Task: estimate the r²SCAN result for a dilute Mn impurity in Nb₃C (No. 59).
Answer: dissolution energy of manganese 0.98 eV, manganese solution energy E_sol at saturation 1.04 eV and volume change per Mn solute atom -4.6 Å3

Q: What does r²SCAN give for a dilute Mn impurity in YHf₂N₃ (No. 164)?
A: The dissolution energy of manganese is 0.72 eV, the manganese solution energy E_sol at saturation is 0.72 eV and the volume change per Mn solute atom is -0.5 Å3.

Q: What does r²SCAN give for a dilute Mn impurity in AlTiN₂ (No. 166)?
A: The dissolution energy of manganese is -0.42 eV, the manganese solution energy E_sol at saturation is -0.13 eV and the volume change per Mn solute atom is 4.0 Å3.

Task: estimate the r²SCAN result for a dilute Mn solute in Zr5TiN6 (C2/m).
Answer: dissolution energy of manganese -0.60 eV, manganese solution energy E_sol at saturation -0.29 eV and volume change per Mn solute atom 2.5 Å3